Calculated properties

| Formula | Case | Method | Remark | Energy of the solute at its most stable segregation site minus that at an interstitial site in bulk TaN [eV] |
|---|---|---|---|---|
| interstitial Cu at the Σ7 (21-30) twin boundary in WC-type TaN | one solute atom per 0.90 nm² | r2SCAN | not checked against measurements; it's nearly two separate defects in one place | -6.21 |